First-principles data

Task: estimate the revPBE0 result for ZnSe (zinc selenide).
Answer: theoretical band gap 3.2 eV
In the lab, it shows a band gap of 2.67 eV (cubic, 300 K).

Q: What does hybrid DFT (HSE06) give for BaSrTiS4 (barium strontium titanium sulfide) [No. 11]?
A: The theoretical band gap is 3.2 eV.

Q: What does hybrid DFT (HSE06) give for Al2CO [P-4m2]?
A: The theoretical band gap is 1.9 eV.

Q: What does DD-RSH-CAM give for LiBSiS4 [No. 82]?
A: The theoretical band gap is 4.6 eV.